First-principles data

DFT (PBEsol) run on Hf0.5Zr0.5O2 in the polar orthorhombic phase (space group Pca2_1, No. 29) with uncompensated V_O on 3.12% of O sites, zero stress, single Hf16Zr16O62 SQS, single domain, axis 1 ∥ long axis, axis 3 ∥ P (fluorite reference) (remark: not checked against measurements) finished: e33 = -1.75 C/m², e31 = -1.34 C/m², e32 = -1.52 C/m², e15 = -0.21 C/m², e24 = 0.72 C/m²
DFT (PBEsol) run on polar orthorhombic (Pca21) ZrO2 with Sr on 6.25% of the cation sites and compensating vacancies on 3.12% of the O sites, with the dopants filling adjacent cation planes in turn, normal to the polar phase's b axis, stress-free, Zr30Sr2O62 cell, single domain, axis 1 the long one and 3 along the polarization as counted from fluorite (remark: not checked against measurements) finished: e33 = -1.16 C/m², e31 = -1.37 C/m², e32 = -1.54 C/m², e15 = -0.40 C/m², e24 = 0.58 C/m²
r2SCAN+rVV10 run on polar orthorhombic (Pca21) Hf0.5Zr0.5O2 with Y on 6.25% of the cation sites and Ta on 6.25% of the cation sites, (001) film at +2% biaxial strain, one quasi-random Hf14Zr14Y2Ta2O64 cell, single domain, axis 1 the long one and 3 along the polarization as counted from fluorite (remark: not checked against measurements) finished: e33 = -2.26 C/m², e31 = -3.28 C/m², e32 = -2.08 C/m², e15 = -0.60 C/m², e24 = 0.48 C/m²
r2SCAN meta-GGA run on o-ZrO2 (Pca2₁, polar), coherently strained (111) film, +3% biaxial, single ferroelectric domain, 1-axis long, 3-axis parallel to the fluorite-referenced polarization (remark: not checked against measurements) finished: e33 = -2.27 C/m², e31 = -4.47 C/m², e32 = -3.10 C/m², e15 = -0.54 C/m², e24 = 0.87 C/m²
DFT (PBEsol) run on wurtzite GaN with Zn on 16.7% of the cation sites and Hf on 16.7% of the cation sites, (0001) film at 0% biaxial strain, one quasi-random Ga32Zn8Hf8N48 cell, single domain (remark: not checked against measurements) finished: e33 = 1.57 C/m², e31 = -0.50 C/m², e15 = -0.26 C/m², effective thin-film piezoelectric coefficient e31,f = -1.18 C/m²
r2SCAN+rVV10 run on wurtzite ZnO with Cd on 25% of the cation sites, stress-free, one quasi-random Zn36Cd12O48 cell, single domain (remark: not checked against measurements) finished: e33 = 1.46 C/m², e31 = -0.68 C/m², e15 = -0.54 C/m², effective thin-film piezoelectric coefficient e31,f = -1.57 C/m²
DFT (PBEsol) run on polar orthorhombic HfO2 (space group Pca2_1) with 12.5% of the cations replaced by Ga and 12.5% by Ta, zero stress, single Hf24Ga4Ta4O64 SQS, single domain, axis 1 ∥ long axis, axis 3 ∥ P (fluorite reference) (remark: not checked against measurements; functionals disagree widely) finished: e33 = -1.72 C/m²
r2SCAN+rVV10 run on wurtzite AlN alloyed with Y at 33.3% of the cation sites, fully relaxed, single Al32Y16N48 SQS, single domain (remark: not checked against measurements) finished: e33 = 2.10 C/m², e31 = -0.82 C/m², e15 = -0.43 C/m², effective thin-film piezoelectric coefficient e31,f = -1.95 C/m²
DFT (PBEsol) run on polar Pca2₁ Hf0.5Zr0.5O2 containing La on 6.25% of cation sites together with compensating O-site vacancies on 1.56% of O sites, single-domain (111) epitaxial film at +1% in-plane biaxial strain, single Hf15Zr15La2O63 SQS, 1 ∥ long axis, 3 ∥ polarization defined relative to the fluorite phase (remark: not checked against measurements) finished: e33 = -1.34 C/m², e31 = -1.86 C/m², e32 = -1.72 C/m², e15 = -0.32 C/m², e24 = 0.68 C/m²
r2SCAN+rVV10 run on polar Pca2₁ Hf0.5Zr0.5O2 containing Ba on 3.12% of cation sites together with compensating O-site vacancies on 1.56% of O sites, single-domain (001) epitaxial film at -1% in-plane biaxial strain, single Zr16Hf15BaO63 SQS, 1 ∥ long axis, 3 ∥ polarization defined relative to the fluorite phase (remark: not checked against measurements) finished: e33 = -1.25 C/m², e31 = -1.17 C/m², e32 = -1.78 C/m², e15 = -0.14 C/m², e24 = 0.67 C/m²
r2SCAN+rVV10 run on Ge-substituted Pca2₁ ZrO2, 6.25% of cation sites, single-domain (111) epitaxial film at -2% in-plane biaxial strain, single Zr30Ge2O64 SQS, 1 ∥ long axis, 3 ∥ polarization defined relative to the fluorite phase (remark: not checked against measurements) finished: e33 = -2.97 C/m², e31 = -2.14 C/m², e32 = -3.06 C/m², e15 = -0.29 C/m², e24 = 1.08 C/m²
r2SCAN meta-GGA run on o-Hf0.5Zr0.5O2 (Pca2₁, polar), single-domain (011) epitaxial film at -3% in-plane biaxial strain, single Hf16Zr16O64 SQS, 1 ∥ long axis, 3 ∥ polarization defined relative to the fluorite phase (remark: not checked against measurements) finished: e33 = -1.52 C/m², e31 = -0.84 C/m², e32 = -1.37 C/m², e15 = 0.04 C/m², e24 = 1.02 C/m²
r2SCAN+rVV10 run on polar o-phase of Hf0.5Zr0.5O2 (space group Pca2_1) doped with Mo at 12.5% of cation sites and charge-balanced by vacancies on 6.25% of cation sites, zero stress, single Zr14Hf12Mo4O64 SQS, single domain, axis 1 ∥ long axis, axis 3 ∥ P (fluorite reference) (remark: not checked against measurements; functionals disagree widely) finished: e33 = -1.21 C/m²
r2SCAN meta-GGA run on (Zn, Ta)-codoped w-AlN with Zn on 25% and Ta on 12.5% of cation sites, fully relaxed, single Al30Zn12Ta6N48 SQS, single domain (remark: not checked against measurements) finished: e33 = 1.62 C/m², e31 = -0.45 C/m², e15 = -0.24 C/m², effective thin-film piezoelectric coefficient e31,f = -1.08 C/m²
HSE06 hybrid DFT run on polar orthorhombic (Pca21) HfO2 with Be on 6.25% of the cation sites and compensating vacancies on 3.12% of the O sites, stress-free, one quasi-random Hf30Be2O62 cell, single domain, axis 1 the long one and 3 along the polarization as counted from fluorite (remark: not checked against measurements) finished: e33 = -1.11 C/m², e31 = -1.71 C/m², e32 = -1.23 C/m², e15 = -0.11 C/m², e24 = 0.64 C/m²
r2SCAN+rVV10 run on wurtzite GaN alloyed with Er at 50% of the cation sites, fully relaxed, single Ga24Er24N48 SQS, single domain (remark: not checked against measurements) finished: e33 = 2.43 C/m², e31 = -0.58 C/m², e15 = -0.21 C/m², effective thin-film piezoelectric coefficient e31,f = -2.30 C/m²
HSE06 hybrid DFT run on polar orthorhombic ZrO2 (space group Pca2_1) with 3.12% of the cations replaced by Al and 3.12% by Ta, zero stress, single Zr30AlTaO64 SQS, single domain, axis 1 ∥ long axis, axis 3 ∥ P (fluorite reference) (remark: not checked against measurements) finished: e33 = -1.57 C/m², e31 = -2.53 C/m², e32 = -1.94 C/m², e15 = -0.43 C/m², e24 = 0.72 C/m²
r2SCAN meta-GGA run on wurtzite Ga0.75Sc0.25N alloyed with Lu at 8.33% of the cation sites, fully relaxed, single Ga32Sc12Lu4N48 SQS, single domain (remark: not checked against measurements) finished: e33 = 1.79 C/m², e31 = -0.53 C/m², e15 = -0.24 C/m², effective thin-film piezoelectric coefficient e31,f = -1.46 C/m²
r2SCAN+rVV10 run on wurtzite GaN alloyed with Sc at 25% of the cation sites, single-domain (0001) epitaxial film, +2% biaxial strain, alloy modeled by one Ga36Sc12N48 SQS (remark: not checked against measurements) finished: e33 = 2.09 C/m², e31 = -0.40 C/m², e15 = -0.16 C/m², effective thin-film piezoelectric coefficient e31,f = -1.43 C/m²
r2SCAN+rVV10 run on wurtzite AlN alloyed with B at 4.17% of the cation sites, single-domain (0001) epitaxial film, -2% biaxial strain, alloy modeled by one Al46B2N48 SQS (remark: not checked against measurements) finished: e33 = 1.10 C/m², e31 = -0.69 C/m², e15 = -0.43 C/m², effective thin-film piezoelectric coefficient e31,f = -0.96 C/m²
DFT-LDA run on polar orthorhombic (Pca21) HfO2 with Ba on 3.12% of the cation sites and compensating vacancies on 1.56% of the O sites, (111) film at -1% biaxial strain, one quasi-random Hf31BaO63 cell, single domain, axis 1 the long one and 3 along the polarization as counted from fluorite (remark: not checked against measurements) finished: e33 = -1.80 C/m², e31 = -1.16 C/m², e32 = -1.63 C/m², e15 = -0.12 C/m², e24 = 0.63 C/m²
DFT-LDA run on wurtzite GaN alloyed with In at 16.7% of the cation sites, single-domain (0001) epitaxial film, +3% biaxial strain, alloy modeled by one Ga40In8N48 SQS (remark: not checked against measurements) finished: e33 = 1.29 C/m², e31 = -0.22 C/m², e15 = -0.20 C/m², effective thin-film piezoelectric coefficient e31,f = -0.59 C/m²
DFT-LDA run on polar Pca2₁ HfO2 containing Nd on 6.25% of cation sites together with compensating O-site vacancies on 1.56% of O sites, zero stress, single Hf30Nd2O63 SQS, single domain, axis 1 ∥ long axis, axis 3 ∥ P (fluorite reference) (remark: not checked against measurements) finished: e33 = -1.57 C/m², e31 = -1.19 C/m², e32 = -1.41 C/m², e15 = -0.15 C/m², e24 = 0.68 C/m²
r2SCAN meta-GGA run on (Ga, Gd)-codoped w-AlN with Ga on 16.7% and Gd on 16.7% of cation sites, fully relaxed, single Al32Ga8Gd8N48 SQS, single domain (remark: not checked against measurements) finished: e33 = 1.44 C/m², e31 = -0.57 C/m², e15 = -0.38 C/m², effective thin-film piezoelectric coefficient e31,f = -1.10 C/m²